compound  symmetry  theory  ΔEf [eV/atom]
monoclinic HfZr5C3N3  Cm, no. 8  GGA-PBEsol  -1.34